DFT results

DFT (r2SCAN) predicts that an In atom (bonded to 6 O at 2.09 to 2.38 Å) in non-crystalline InGaZnO$_4$ formed by cooling at 270 kelvin per picosecond (no defects, quench #6) (remark: such values missed their lab check, which had only other elements; a learned potential made the glass) has a C_Q(¹¹⁵In) of 190 MHz and a η$_Q$ of 0.76.